DFT results

Hg7Se4Te3 in #160 by SCAN+rVV10 (remark: doubtful: it includes the strain energy of another functional's geometry) -> heat of formation 0.0 eV atom⁻¹